compound & space group & case & theory & remark & result \\
\hline
BaS3Si & #12 & - & PBEsol & - & K_0 35 GPa \\
CuMg4Zn & #97 & - & HSE06 & without LO-TO splitting & top zone-centre optical mode 257 1/cm \\
Al6Cu2Pt3Rh & #107 & (001)-plane biaxial strain: +2% & r2SCAN & - & softest optical mode frequency at q = 0 (negative if unstable) 30.70 1/cm \\
zinc-blende BiGa & - & - & mBEEF & - & volume per atom 32 A^3/atom \\